Calculated properties

r2SCAN+rVV10 run on bare Cu(111) slab, reaction HfCp(NMe2)3 → C11H22HfN3* + H* (by C-H scission; HfCp(NMe2)3 = (cyclopentadienyl)tris(dimethylamido)hafnium) at a full inhibitor layer of CF3COOH (bound by CF3COOH → C2O2F3* + ½ H2; 6.1 per nm²), surface cell area 1.48 nm² (remark: a surface atom is drawn up, over an unknown barrier; an unconfirmed saddle; the inhibitors move aside, over an unknown barrier) finished: net Bader charge of the reacting Cu atom at the TS = 0.65 e, net Bader charge of the reacting C atom at the TS = 0.47 e, net Bader charge of the reacting H atom at the TS = -0.16 e